Computed values

crystal; case; method; remark; trap energy E_T − E_V for the -1/-2 transition, with respect to the a-HfO2 valence band [eV]; CTL (-1/-2) depth below the a-HfO2 CBM [eV]; trap energy E_T − E_V for the -1/-2 transition, with respect to the a-SiO2 valence band [eV]; CTL (-1/-2) depth below the a-SiO2 CBM [eV]
O_i near the a-HfO2/a-SiO2 interface; site 1.0 Å deep on the a-HfO2 side of interface 2, coordination 2 Hf + 1 O for q = +2, 2 Hf + 1 Si for q = -2; HSE; "one site in one model; a metastable level; the defect moves or rebonds away from this site; not converged with the cell's size; this method missed its lab check"; 1.90; 3.66; 2.38; 5.09